First-principles data

formula; space group; case; functional; remark; result
beta-N4Si3; P6_3/m; Ti–H complex (Ti_Si–H_i), net spin 0 μB at charge -1 and 1 μB at charge -2; r²SCAN; such values missed their lab check; "relaxation energy in charge state -1, from the equilibrium geometry of charge state -2 0.73 eV; Huang–Rhys factor in charge state -1, starting from the geometry of charge state -2 11; accepting-mode phonon energy ħΩ for charge state -1, along the -1/-2 configuration coordinate 54 meV; relaxation energy in charge state -2, from the equilibrium geometry of charge state -1 0.72 eV; Huang–Rhys factor in charge state -2, starting from the geometry of charge state -1 11; accepting-mode phonon energy ħΩ for charge state -2, along the -1/-2 configuration coordinate 52 meV"
HfO4Zr; Pc; Y–vacancy complex (YZr–VO), on the O site with 1 Hf + 2 Zr neighbours at a mean 2.11 Å, net spin 0 μB at charge -1 and 1 μB at charge -2, in a metastable form at charge -1; DD-r²SCAN; "one charge is never the lowest (negative U); the pair isn't bound at some charges; such values missed their lab check"; "relaxation energy in charge state -1, from the equilibrium geometry of charge state -2 0.94 eV; Huang–Rhys factor in charge state -1, starting from the geometry of charge state -2 24; accepting-mode phonon energy ħΩ for charge state -1, along the -1/-2 configuration coordinate 31 meV; relaxation energy in charge state -2, from the equilibrium geometry of charge state -1 0.79 eV; Huang–Rhys factor in charge state -2, starting from the geometry of charge state -1 20; accepting-mode phonon energy ħΩ for charge state -2, along the -1/-2 configuration coordinate 30 meV"
wurtzite AlN; P6_3mc; Ir-on-Al substitution (IrAl), net spin 1 μB at charge +1 and 2 μB at charge 0; r²SCAN; such values missed their lab check; "relaxation energy in charge state +1, from the equilibrium geometry of charge state 0 0.65 eV; Huang–Rhys factor in charge state +1, starting from the geometry of charge state 0 12; accepting-mode phonon energy ħΩ for charge state +1, along the +1/0 configuration coordinate 44 meV; relaxation energy in charge state 0, from the equilibrium geometry of charge state +1 0.68 eV; Huang–Rhys factor in charge state 0, starting from the geometry of charge state +1 13; accepting-mode phonon energy ħΩ for charge state 0, along the +1/0 configuration coordinate 44 meV"
HfSiO4; I41/amd; Ti on Hf's site, net spin 0 μB at charge 0 and 1 μB at charge -1; r²SCAN; such values missed their lab check; "relaxation energy in charge state 0, from the equilibrium geometry of charge state -1 0.86 eV; Huang–Rhys factor in charge state 0, starting from the geometry of charge state -1 15; accepting-mode phonon energy ħΩ for charge state 0, along the 0/-1 configuration coordinate 47 meV; relaxation energy in charge state -1, from the equilibrium geometry of charge state 0 0.88 eV; Huang–Rhys factor in charge state -1, starting from the geometry of charge state 0 15; accepting-mode phonon energy ħΩ for charge state -1, along the 0/-1 configuration coordinate 47 meV"
4H-CSi; -; Al-on-C substitution (AlC), on the hexagonal site of C, net spin 2 μB at charge +1 and 1 μB at charge 0; DD-r²SCAN; "the same atoms are lower as another defect; the spin is unsure; such values missed their lab check"; "relaxation energy in charge state +1, from the equilibrium geometry of charge state 0 0.38 eV; Huang–Rhys factor in charge state +1, starting from the geometry of charge state 0 5.7; accepting-mode phonon energy ħΩ for charge state +1, along the +1/0 configuration coordinate 58 meV; relaxation energy in charge state 0, from the equilibrium geometry of charge state +1 0.39 eV; Huang–Rhys factor in charge state 0, starting from the geometry of charge state +1 5.7; accepting-mode phonon energy ħΩ for charge state 0, along the +1/0 configuration coordinate 61 meV"
sinoite (N2OSi2); -; Fe-on-Si substitution (FeSi), net spin 3 μB at charge +1 and 4 μB at charge 0; r²SCAN; "the spin is unsure; from an extrapolated curve; such values missed their lab check"; "relaxation energy in charge state +1, from the equilibrium geometry of charge state 0 0.61 eV; Huang–Rhys factor in charge state +1, starting from the geometry of charge state 0 9.6"
ZrSiO4; I41/amd; vacancy of O, net spin 0 μB at charge +2 and 1 μB at charge +1; HISS; "one charge is never the lowest (negative U); such values missed their lab check"; "relaxation energy in charge state +2, from the equilibrium geometry of charge state +1 2.87 eV; relaxation energy in charge state +1, from the equilibrium geometry of charge state +2 1.75 eV"
hexagonal La2O3; P-3m1; O self-interstitial (O_i), net spin 0 μB at charge +2 and 1 μB at charge +1, in a metastable form at charge +1; HISS; "one charge is never the lowest (negative U); from an extrapolated curve; such values missed their lab check"; "relaxation energy in charge state +2, from the equilibrium geometry of charge state +1 3.32 eV; relaxation energy in charge state +1, from the equilibrium geometry of charge state +2 4.65 eV"